DFT results

Within r2SCAN+rVV10, WTe3O12 (R-3) is found to have a mean atomic volume of 11.6 Å³ per atom.

a film of Tm(101̄1) on Cs₂GeF₆(110), lattice match 2 was studied in r2SCAN+rVV10, where its shortest film–substrate distance equals 2.15 Å and its interface dipole potential equals 1.44 eV.

Within r2SCAN+rVV10, a film of tetragonal BaTiO₃(100) on LaSF(001) is found to have a W_sep of 1.09 J m⁻², a shortest film–substrate distance of 2.51 Å and an interface dipole potential of 0.0176 eV.

ScNbGaC (P6̄m2) was studied in DFT (r2SCAN), where its magnetic moment equals 0.00 Bohr magnetons per atom.

Mg₄HgAl₂Te₈ (I4̄m2) was studied in r2SCAN+rVV10, where its mean atomic volume equals 32.9 Å³ per atom.

Cu₂O(110) deposited on SiC(110) [F4̄3m] was studied in r2SCAN+rVV10 with HSE06 band edges, where its VBM of Cu₂O relative to SiC equals 0.665 eV and its CBM of Cu₂O relative to SiC equals 0.393 eV.

Within r2SCAN+rVV10 with HSE06 band edges, Na₂S(110) deposited on KBr(110) is found to have a VBM of Na₂S relative to KBr of 1.61 eV and a CBM of Na₂S relative to KBr of -0.317 eV.

a film of YN(100) on BeS(100) was studied in r2SCAN+rVV10, where its W_sep equals 1.97 J m⁻², its shortest film–substrate distance equals 1.63 Å and its interface dipole potential equals -2.06 eV.

the In₀.₃₁₂₅Ga₀.₆₈₇₅As₀.₃₇₅Sb₀.₆₂₅–AlSb heterointerface on InAs(001) was studied in HSE06 + spin-orbit coupling, where its CBM of AlSb relative to In₀.₃₁₂₅Ga₀.₆₈₇₅As₀.₃₇₅Sb₀.₆₂₅ equals 0.822 eV, its VBM of In₀.₃₁₂₅Ga₀.₆₈₇₅As₀.₃₇₅Sb₀.₆₂₅ relative to AlSb equals 0.289 eV, its computed Eg(In₀.₃₁₂₅Ga₀.₆₈₇₅As₀.₃₇₅Sb₀.₆₂₅) equals 0.308 eV and its computed Eg(AlSb) equals 1.42 eV.

2L-NbSe₂Br₂ (SG 12) was studied in r2SCAN+rVV10 (remark: this method failed a lab check: work of separation), where its work of separation W_sep equals 0.234 J m⁻².

Within r2SCAN+rVV10, a film of tetragonal YSi₂(001) on GaAs(100) is found to have a shortest film–substrate distance of 2.38 Å and an interface dipole potential of -0.762 eV.

Na₂S(111) deposited on KErS₂(0001) was studied in r2SCAN+rVV10 with HSE06 band edges (remark: 4f levels left out), where its VBM of Na₂S relative to KErS₂ equals 0.103 eV and its CBM of Na₂S relative to KErS₂ equals 0.489 eV.